Simulation summary

HSEsol gives a neutral cesium vacancy (3-fold site) in Cs$_{5}$AgSe$_{3}$ [P31m] (simulation box of 27 atoms) a calculated maximum bandgap in the neighbourhood of the Fermi energy of 1.457 eV, a calculated energy separation between the highest filled and lowest empty states of 0.157 eV, a M$_{tot}$ per cell of 1 μB and a maximum site-projected spin moment of 0.071 μB.
RPBE gives a nanosheet of WSSe [R3m] (4-layer slab) (remark: doubtful) an IP of 3.20 eV.
PBE predicts that a neutral germanium vacancy (next to 2 Ge and 2 Si) in Sn$_{2}$Ge$_{3}$Si$_{3}$ [P1] (32-site supercell, all Δμ = 0 relative to the elemental phases) (remark: doubtful: it includes the strain energy of another functional's geometry) has a defect formation enthalpy ΔH$_{f}$ of 1.37 eV.
PBE+D3(BJ) predicts that a sheet of InGaSe2 [P3m1] (1 layer) (remark: doubtful) has a conduction band minimum below the vacuum level of 4.40 eV.